crystal & symmetry & system & functional & energy relative to the Cm order with 0% unlike pairs [meV/atom] \\
\hline
Al$_{2}$InGaSe$_{2}$S$_{2}$ & Cm & Cm site ordering, fraction of unlike pairs = 67% & HSE06+D3 & -8.122 \\